Computed values

HgUI6 (P-1) by r2SCAN+rVV10 → ΔHf -0.75 eV atom⁻¹
Rb3LiCe2O6 (C2/m) by DFT (r2SCAN) → ΔHf -2.59 eV atom⁻¹
PtTi3N2 (P63/mmc) by DFT (r2SCAN) → ΔHf -1.58 eV atom⁻¹
ScZrAl2 (Pmmm) by DFT (r2SCAN) → ΔHf -0.47 eV atom⁻¹
Li2Ge4O9 (Pca21) by DFT (r2SCAN) → ΔHf -1.93 eV atom⁻¹
Ca2LaIn (P4/mmm) by DFT (r2SCAN) → ΔHf -0.33 eV atom⁻¹
Rb2FeCrF6 (I4/mmm) by r2SCAN+U → ΔHf -2.83 eV atom⁻¹
Ca2RhIr3Sn4 (P-4m2) by DFT (r2SCAN) → ΔHf -0.55 eV atom⁻¹
CuCrSe4 (P21/c) by DFT (r2SCAN) → ΔHf -0.39 eV atom⁻¹
NaSr2GaP3 (C2/m) by DFT (r2SCAN) → ΔHf -0.98 eV atom⁻¹
TiRhZn (Cmcm) by DFT (r2SCAN) → ΔHf -0.62 eV atom⁻¹
WCrCoIr (Pmmm) by DFT (r2SCAN) → ΔHf -0.01 eV atom⁻¹
C9H18N2O2 (P-1) by r2SCAN+rVV10 → ΔHf -0.32 eV atom⁻¹
Ac2SI2 (R-3m) by r2SCAN+rVV10 → ΔHf -1.93 eV atom⁻¹
MgAgSn (F-43m) by DFT (r2SCAN) → ΔHf -0.15 eV atom⁻¹
C18H20N4O4 (P1) by r2SCAN+rVV10 → ΔHf -0.18 eV atom⁻¹